Calculations on orthorhombic calcium metagermanate perovskite (temperature: 300) with HSE06 yield a lattice thermal conductivity in HSE06 at 300 K in the best direction of 9.44 W/(m K), a mean lattice thermal conductivity with one isotope of each element at 300 K by the Boltzmann equation in HSE06 of 8.97 W/(m K), a share of the heat-carrying phonons' scattering that is by four-phonon collisions at 300 K by the Boltzmann equation in HSE06 of 6.4 %, a free path beyond which half of the heat is carried at 300 K by the Boltzmann equation in HSE06 of 33.4 nm, a lattice thermal conductivity along a at 300 K by the Boltzmann equation in HSE06 of 8.41 W/(m K) and a lattice thermal conductivity along b at 300 K by the Boltzmann equation in HSE06 of 8.72 W/(m K).

With HSE06, we obtain for orthorhombic calcium titanate a lattice thermal conductivity in HSE06 at 300 K in the best direction of 3.19 W/(m K).

With HSE06, we obtain for Ag2MgSiTe4 (I-4) (temperature: 300) a lattice thermal conductivity in HSE06 at 300 K in the best direction of 1.19 W/(m K), a mean lattice thermal conductivity with one isotope of each element at 300 K by the Boltzmann equation in HSE06 of 1.14 W/(m K), a share of the heat-carrying phonons' scattering that is by four-phonon collisions at 300 K by the Boltzmann equation in HSE06 of 20.7 %, a free path beyond which half of the heat is carried at 300 K by the Boltzmann equation in HSE06 of 70.4 nm, a lattice thermal conductivity along a at 300 K by the Boltzmann equation in HSE06 of 1.09 W/(m K) and a lattice thermal conductivity along b at 300 K by the Boltzmann equation in HSE06 of 1.09 W/(m K).

With HSE06, we obtain for CaZr(BO3)2 (R-3) a lattice thermal conductivity in HSE06 at 300 K in the best direction of 7.72 W/(m K).